Simulation summary

## ZnTe (zinc telluride) (F-43m, cubic), Be_{Zn}, 1/16 substitution
r2SCAN meta-GGA results
substitution energy: 0.29 eV

## TaZnAl2 (P4/mmm, tetragonal), Sn_{Ta}, 1/8 substitution
DFT-LDA results
remark: doubtful: it includes the strain energy of another functional's geometry
substitution energy: 2.20 eV

## SrSc2O4 (Cmcm), K substituting for Sr, 1 in 6
DFT (PBEsol) results
substitution energy: 4.55 eV

## YMnCo4 (F-43m), Fe substituting for Mn, 1 in 4
rev-vdW-DF2 results
remark: doubtful: it includes the strain energy of another functional's geometry
substitution energy: 0.15 eV

## Cu2MnSiSe4 (Pmn21, orthorhombic), Ga_{Si}, 1/4 substitution
PET-OMat-S (machine-learned potential) results
substitution energy: -0.57 eV

## Ti6Pb2O (P-3m1, trigonal), Sn_{Pb}, 1/6 substitution
rMS-RPBEl results
remark: doubtful: it includes the strain energy of another functional's geometry
substitution energy: -0.88 eV

## ScZrRuFe (F-43m, cubic), Hf_{Zr}, 1/8 substitution
HSE06 hybrid DFT results
substitution energy: -0.15 eV

## Sc2InAlN4 (Cmmm, orthorhombic), Cd_{Sc}, 1/8 substitution
HSE06 hybrid DFT results
remark: doubtful: it includes the strain energy of another functional's geometry
substitution energy: 7.45 eV

## Y2CuAl3 (P3m1, trigonal), Ni_{Cu}, 1/4 substitution
PET-OMat-S (machine-learned potential) results
substitution energy: -0.17 eV

## In5PAs3Sb (C2), Si substituting for As (site 2 of 3), 1 in 9
HSE06 hybrid DFT results
substitution energy: 1.95 eV

## Cu3Sn (I4/mmm, tetragonal), Ni_{Cu} (site 2 of 2), 1/24 substitution
MACE-MPA-0 (machine-learned potential) results
substitution energy: -0.31 eV

## rock-salt BaO (Fm-3m), As substituting for O, 1 in 16
r2SCAN meta-GGA results
substitution energy: 5.77 eV

## Tl2CuAsO4 (P21, monoclinic), P_{As}, 1/4 substitution
r2SCAN meta-GGA results
substitution energy: -3.89 eV

## wurtzite magnesium selenide, Bi_{Mg}, 1/24 substitution
r2SCAN meta-GGA results
substitution energy: 3.98 eV

## Au2In3Sb (P-4m2, tetragonal), Ga_{Au}, 1/8 substitution
OFR2 results
remark: doubtful: it includes the strain energy of another functional's geometry
substitution energy: 0.92 eV

## ZrS (zirconium monosulfide) (P4/nmm, tetragonal), Hf_{Zr}, 1/16 substitution
OFR2 results
remark: doubtful: it includes the strain energy of another functional's geometry
substitution energy: 0.44 eV